Computed values

We ran TPSS on defect stannite ZnIn2Se4 (remark: doubtful: it includes the strain energy of another functional's geometry) and found that its energy relative to the Aem2 structure is -9.220 meV/atom.